According to r²SCAN with semicore states, a Ga atom (bonded to 4 O at 1.82 to 1.89 Å) in amorphous In-Ga oxide (In:Ga = 3:1) (defect-free, quenched sample 3) (remark: such values missed their lab check; a learned potential made the glass) has a ⁷¹Ga quadrupolar coupling constant C_Q of 22.6 MHz. At the LAK on r²SCAN geometries level, a Ga atom (bonded to 4 O at 1.85 to 1.89 Å) in non-crystalline In–Ga–Zn oxide with [In]:[Ga]:[Zn] = 5:1:6 (pristine, quenched model 3) (remark: such values missed their lab check; a learned potential made the glass) shows a ⁷¹Ga quadrupolar coupling constant C_Q of 22.5 MHz. At the LAK on r²SCAN geometries level, a Ga atom (bonded to 5 O; 3.89 Å from the defect) at an O vacancy holding two H (charge 0; as two H on metals; the missing O was bonded to 1 In, 1 Ga and 1 Zn; nearest metals Zn at 2.6 Å, In at 2.6 Å, Ga at 2.7 Å, Zn at 2.9 Å and Zn at 3.2 Å) in InGaZnO₄ (amorphous, low density, 5.53 g/cm³) (remark: such values missed their lab check; a learned potential made the glass) shows a ⁷¹Ga quadrupolar coupling constant C_Q of 10.9 MHz. According to r2SCAN, a Ga atom (bonded to 4 O; 3.36 Å from the defect) at an O vacancy holding one H (charge +1; as H on metal; the missing O was bonded to 2 In and 2 Ga; nearest metals In at 2.0 Å, Ga at 2.3 Å, In at 2.3 Å, Ga at 2.4 Å and In at 2.9 Å) in non-crystalline In–Ga–Zn oxide with [In]:[Ga]:[Zn] = 3:2:1 (remark: such values missed their lab check; a learned potential made the glass) has a ⁷¹Ga quadrupolar coupling constant C_Q of 24.3 MHz and a quadrupolar asymmetry of 0.27.